DFT results

Task: estimate the DFT-HSE06 result for CsCoO₂ (Fdd2, orthorhombic).
Answer: atomic volume 18.1 A^3/atom

Task: estimate the DFT-PBE result for KLuHf₂O₆ (Pmn2₁, orthorhombic).
Answer: theoretical Eg 4.62 eV

Task: estimate the DFT-r2SCAN result for La₂AgO₄ (I4/mmm, tetragonal).
Answer: theoretical Eg 0.00 eV

Q: What does DFT-r2SCAN give for CaPb₂TeO₆ (P2₁/c, monoclinic)?
A: The magnetic moment per atom is 0.00 Bohr magnetons per atom.

Task: estimate the DFT-PBE result for Rh₂PdSi (Pnma, orthorhombic).
Answer: atomic volume 14.0 A^3/atom

Q: What does DFT-r2SCAN give for Be₂B₂O₅ (Ima2, orthorhombic)?
A: The magnetic moment per atom is 0.00 Bohr magnetons per atom.

When B2O3 (P3121) is measured, the density is 2.56 g/cm³ (B2O3-I (hexagonal)) and the cohesive energy is 6.4718 eV per atom (hexagonal, 0 K).
Q: What does r2SCAN+rVV10 give for alpha-B2O3 (P3121)?
A: The ρ is 2.60 g/cm3 and the cohesive energy is 6.81 eV/atom.

In experiments on TlS (I4/mcm), the formation enthalpy is -52.72 kJ/mol (298 K).
Task: estimate the r2SCAN+rVV10 result for thallium monosulfide (P6₃/mmc, hexagonal).
Answer: enthalpy of formation -0.27 eV/atom

Q: What does DFT-r2SCAN give for Ta5Al3B (P63/mcm)?
A: The magnetic moment per atom is 0.00 Bohr magnetons per atom.

Task: estimate the DFT-HSE06 result for K₄BeP₂ (R3̄m, rhombohedral).
Answer: theoretical Eg^dir 1.86 eV

Q: What does DFT-r2SCAN give for rubidium hexafluorozirconate (Fm3̄m, cubic)?
A: The modulus of rigidity (G) is 6 GPa and the E is 16 GPa.

Q: What does r2SCAN+rVV10 give for Na₃CrO₄ (I4̄2m, tetragonal)?
A: The theoretical Eg^dir is 0.53 eV.

Task: estimate the DFT-r2SCAN result for Pb₂GeC₁₂F₆ (P1, triclinic).
Answer: atomic volume 12.5 A^3/atom

Task: estimate the DFT-r2SCAN result for Cs₂NiBr₆ (Fm3̄m, cubic).
Answer: atomic volume 33.8 A^3/atom

Task: estimate the DFT-HSE06 result for K₃BF₆ (Fm3̄m, cubic).
Answer: theoretical Eg 8.61 eV

In the lab, In2Se3 (phase not stated) shows a density of 5.7 g/cm³ and a cohesive energy of 3.05 eV per atom (heats of formation).
Q: What does r2SCAN+rVV10 give for In2Se3 (P-3m1)?
A: The ρ is 5.99 g/cm3, the formation energy ΔEcp relative to the most competing phases is 20 meV atom⁻¹ and the cohesive energy is 3.33 eV/atom.

Q: What does DFT-HSE06 give for RbSiI3 (R3m)?
A: The theoretical Eg is 0.54 eV.

Q: What does DFT-r2SCAN give for MnCo₃B (Pm3̄m, cubic)?
A: The largest site-resolved magnetic moment is 3.86 μB, the μ_0M_s is 1.48 T, the abs((N_↑ − N_↓)/(N_↑ + N_↓)) at EF is 8 % and the lowest energy among non-FM spin configurations, referenced to FM is 76.9 meV per magnetic atom.

Q: What does DFT-HSE06 give for La₂UN₂ (P3̄m1, trigonal)?
A: The theoretical Eg is 0.00 eV.

Task: estimate the DFT-r2SCAN result for CeSc₂Si₂H (I4/mmm, tetragonal).
Answer: largest site-resolved magnetic moment 0.85 μB, μ_0M_s 0.09 T, abs((N_↑ − N_↓)/(N_↑ + N_↓)) at EF 54 % and lowest energy among non-FM spin configurations, referenced to FM -25 meV per magnetic atom

Task: estimate the PBEsol+DMFT at 600 K with J = 0.44 eV and a fixed double counting, paramagnetic result for CoSeS (P2₁3, cubic) (j: 0.44, double counting: fixed, kelvin: 600).
Answer: paramagnetic DMFT band gap 0.0 eV, DMFT mass enhancement 1.9, linear specific-heat coefficient γ (DMFT, per f.u.) 14.4 mJ/(mol K²), largest long-time local moment (z component, paramagnetic DMFT) 0.5 μB and maximum instantaneous local moment along a single axis (DMFT) 1.38 μB

Q: What does r2SCAN disordered spins give for ferrous chloride (Pnnm, orthorhombic) (transition: Néel)?
A: The Néel temperature in the mean-field approximation from disordered local moments is 204 K.

Task: estimate the DFT-r2SCAN result for ReCoNi₂ (Pmmn, orthorhombic).
Answer: modulus of rigidity (G) 113 GPa and E 297 GPa

Task: estimate the r2SCAN+rVV10 result for CsMgScTeSe₂ (Cmcm, orthorhombic).
Answer: theoretical Eg^dir 1.90 eV